Computed values

Q: What does DFT (r2SCAN) give for the O(i)–Si(Ga) pair in IGZO in P2/m (Ga and Zn ordered in rows, charge -1, C1 symmetry, local vibrational mode: the 4th highest of 4, mainly a stretch of O-Si) (remark: its lab check passed, but had no case like this)?
A: The ²⁸Si→³⁰Si isotope shift of the harmonic frequency for the defect's Si atom is -4.4 cm-1 and the harmonic wavenumber shift Δν for ¹⁸O-for-¹⁶O substitution at one oxygen atom 1.72 Å from the defect's silicon is -21.7 cm-1.

Q: What does r2SCAN+rVV10 give for one Rh adatom on free-standing monolayer h-BN with a tetravacancy (one N and its three neighbours removed) whose 6 rim atoms each hold one H (at the top of the penetration barrier)?
A: The vertical distance from the sheet midplane is 0.00 angstrom, the Rh Bader charge is 0.01 e, the Hirshfeld moment on Rh is 0.85 Bohr magnetons, the spin moment of the whole cell (N↑ − N↓) is 1 Bohr magnetons, the shortest Rh–H distance d_min is 2.00 angstrom and the shortest Rh–N distance d_min is 2.24 angstrom.

Q: What does PBEsol ΔSCF on r2SCAN+rVV10 geometries give for a C atom (bonded to O and Cr; one of 4 alike) of intact adsorbed Cr(CO)6 on bare NiAl(110) (coverage 1.08 per nm²) (remark: not checked against measurements; at best metastable, as a reacted form is lower)?
A: The C 1s CLS with the bare substrate's work function added, vs. gaseous Cr(CO)6 (C site bonded to O and Cr) is -2.42 eV.

Q: What does PBEsol ΔSCF on r2SCAN+rVV10 geometries give for a C atom (in a molecule with no bond to the surface; bonded to 2 H, N and C; one of 2 alike) of intact adsorbed SiMe3(NEt2) on amorphous SiO2 surface at a coverage of 4.1 OH per nm² (adsorption density 0.69 nm⁻²) (remark: not checked against measurements; one small patch, and a learned potential made the glass; the surface is metastable, as it has a lower form; at best metastable, as a reacted form is lower)?
A: The core-level C 1s binding-energy shift (relative to C bonded to 2 H, N and C in gaseous SiMe3(NEt2)) is 0.35 eV.

Task: estimate the ωB97M-V without VV10//ωB97X-D3(BJ) result for gaseous MoS2 (name: molybdenum disulfide) (remark: not checked against measurements).
Answer: mean electronic polarisability at zero frequency 13.8 Å³

Task: estimate the optB86b-vdW result for an Ab Bc-stacked BN bilayer at 0° twist (in-plane lattice strained -1% along both axes, site letters run upward, cations lowercase and anions uppercase) (remark: not checked against measurements).
Answer: Δφ (electrostatic potential in vacuum, above minus below) 132.6 mV, interlayer shear mode (SM) frequency for rigid layers 35.3 cm-1, layer-breathing phonon frequency with the layers treated as rigid 88.0 cm-1 and atom-averaged electrostatic potential of the upper layer minus that of the lower layer 128.7 mV

Task: estimate the DFT (r2SCAN) result for the magnesium aluminate (311) surface in Fd-3m (spinel structure, 14.6 Å slab, relaxed in the 1×1 cell, a cut that shares one atomic plane's atoms between the two sides, with O outermost on both sides, on one of the slab's two faces, for the Al atom 0.93 Å below the outermost atom) (remark: may depend on the slab's thickness).
Answer: outward relaxation relative to the bulk-terminated position -0.07 angstrom, lateral atomic relaxation from the bulk-truncated position 0.16 angstrom, net Bader charge 2.49 e and closest Al-O contact 1.828 angstrom

Task: estimate the DFT (LDA) result for the polar o-phase of HfO2 (Pca2₁) ((101)-oriented film under +2% epitaxial (biaxial) strain, coherent switching in which polar and spacer layers interchange) (remark: not checked against measurements; another path to the same state is lower).
Answer: energy barrier for polarization reversal 113.6 meV per formula unit

Task: estimate the LAK on r2SCAN geometries result for an O atom (bonded to 1 In, 1 Ga and 1 Zn; to 1 In, 1 Ga and 2 Zn without the defect; 3.99 Å from the defect) at interstitial H (charge +1; as a hydroxyl; nearest metals In at 2.4 Å, In at 2.6 Å, Ga at 2.7 Å, In at 3.1 Å and In at 3.3 Å) in amorphous In-Ga-Zn-O (In:Ga:Zn = 2:2:1) (remark: such values missed their lab check; a learned potential made the glass; includes a lasting rearrangement of the glass).
Answer: C_Q (e²qQ/h) of ¹⁷O 3.20 MHz

Task: estimate the RPBE result for a Si dangling bond bonded to two O atoms and one Si atom near the interface between SiO2 and Si(110) (1.4 Å into the amorphous SiO2 from interface 1, total charge 0, reaction: Si• + NH3 → Si-NH2 + H) (remark: one path at one site in one model; the released atom ends up bonded, not free; an end point may not be fully relaxed; the path dips below its end; not checked against measurements).
Answer: reaction energy, ΔE -0.39 eV

Q: What does r2SCAN+rVV10//rev-vdW-DF2 give for SiBr3I adsorbed on Si-terminated C49-TiSi2(021) (axes a < c < b) (remark: the same calculation in rev-vdW-DF2 missed its lab check on binding energies)?
A: The harmonic ΔG_ads at 200 °C, 10 Pa is 0.82 eV, the harmonic ΔG_ads at 300 °C, 10 Pa is 1.07 eV and the harmonic ΔG_ads at 400 °C, 10 Pa is 1.33 eV.

Task: estimate the r2SCAN+rVV10//rev-vdW-DF2 result for the reaction BO* → B* + O* on Ru(0001) (remark: not checked against measurements).
Answer: Δ_rE for separately adsorbed species 0.24 eV